Computed values

compound; case; functional; distance from the Li atom to its nearest neighbour, Te (charge 0) [Å]; displacement of the Li atom from the lattice site (charge 0) [Å]; distance from the Li atom to its nearest neighbour, Te (charge -1) [Å]; displacement of the Li atom from the lattice site (charge -1) [Å]; distance from the Li atom to its nearest neighbour, Te (charge -2) [Å]; displacement of the Li atom from the lattice site (charge -2) [Å]
2H-molybdenum ditelluride; lithium dopant on a molybdenum site; HSE06; 2.68; 0.57; 2.66; 0.55; 2.70; 0.31